At the DFT (r2SCAN) level, Mg3Se2S (Cc) shows a lattice thermal conductivity along a at 300 K by the Boltzmann equation in r2SCAN of 13.73 W/(m K), a lattice thermal conductivity along b at 300 K by the Boltzmann equation in r2SCAN of 11.61 W/(m K), a lattice thermal conductivity along c at 300 K by the Boltzmann equation in r2SCAN of 13.63 W/(m K), a free path beyond which half of the heat is carried at 300 K by the Boltzmann equation in r2SCAN of 136.9 nm, a mean lattice thermal conductivity with one isotope of each element at 300 K by the Boltzmann equation in r2SCAN of 13.47 W/(m K) and a share of the heat-carrying phonons' scattering that is by four-phonon collisions at 300 K by the Boltzmann equation in r2SCAN of 9.7 %.
According to HSE06, on the structure from r2SCANh, of the electrons alone, at long wavelengths, Lu2Pt2O7 (Fd-3m) has a refractive index in HSE06 of 2.380 and a birefringence in HSE06 of 0.000.
According to G0W0@r2SCAN, Ca10InNb5O24 (P1) (remark: or more) has an electron mass by G0W0, in the heaviest direction of 50 mₑ.
According to r2SCAN+rVV10, zinc-blende ZnTe has a lattice thermal conductivity along a at 300 K by the Boltzmann equation in r2SCAN of 20.38 W/(m K), a lattice thermal conductivity along b at 300 K by the Boltzmann equation in r2SCAN of 20.38 W/(m K), a lattice thermal conductivity along c at 300 K by the Boltzmann equation in r2SCAN of 20.38 W/(m K), a free path beyond which half of the heat is carried at 300 K by the Boltzmann equation in r2SCAN of 454.7 nm, a mean lattice thermal conductivity with one isotope of each element at 300 K by the Boltzmann equation in r2SCAN of 21.30 W/(m K) and a share of the heat-carrying phonons' scattering that is by four-phonon collisions at 300 K by the Boltzmann equation in r2SCAN of 27.1 %. In experiments on it, the thermal conductivity is 0.18 W/(cm K), or 18 W/(m K) (cubic, 300 K) and the thermal conductivity is 0.18 W/(cm K), or 18 W/(m K) (300 K, lattice part).
At the hybrid DFT (HSE06) level, BaTeS3 (Pnma) shows a formation energy of -1.00 eV/atom.
At the r2SCAN, with independent particles level, Er4HgS2 (Cmcm) shows a film's extinction coefficient k at 365 nm of 1.73 and a film's refractive index n at 365 nm of 2.06.
According to r2SCAN+rVV10, MgBeSn2Sb4 (I-4) has a volume of 30.9 Å³/atom.
At the r2SCANh, of the electrons alone, at long wavelengths level, alpha-rubidium azide shows a birefringence of 0.194 and a refractive index of 1.556.
According to r2SCAN+U with independent particles and HSE06's gap, at long wavelengths, Ni2V4O9 (Cc) (gap: HSE06, wavelength: 589, thickness: 50) has a long-wave refractive index by independent particles of 2.81 and a long-wave birefringence by independent particles of 0.054.
At the r2SCAN+rVV10 level, SrRhBi (Pnma) shows a formation energy of -0.61 eV/atom.
At the DFT (r2SCAN) level, Sr2CoO3 (Immm) (remark: the magnetic order is undecided) shows a net magnetic moment of 0.00 μB/atom.
At the r2SCAN+rVV10 level, BeHCl (C2/m) shows a density of 1.62 g/cm³ and a cohesive energy of 3.38 eV/atom.
At the DFT (r2SCAN) level, Zr5Sn3O (P63/mcm) shows a phonon-limited resistivity at 300 K along the best direction in r2SCAN of 36.90 μΩ cm.
At the Boltzmann equation in PET-MAD, on a structure that the potential relaxed and DFT didn't level, Ca2BN (P21/c) (temperature: 300) shows a mean width of the phonons, as a share of their frequency, at 300 K by the Boltzmann equation in a learned potential of 1.35 %, a share of the lattice thermal conductivity that is tunnelling between modes at 300 K by the Boltzmann equation in a learned potential of 2.77 %, a share of the heat-carrying phonons' scattering that is by four-phonon collisions at 300 K by the Boltzmann equation in a learned potential of 6.0 % and a free path beyond which half of the heat is carried at 300 K by the Boltzmann equation in a learned potential of 25.9 nm.
According to r2SCAN+rVV10, Rb2Sn2S3 (P21/c) (temperature: 300) has a lattice thermal conductivity along c at 300 K by the Boltzmann equation in r2SCAN of 0.35 W/(m K).
At the rev-vdW-DF2 level, CdSbP (R3m) shows a formation energy of 0.14 eV/atom.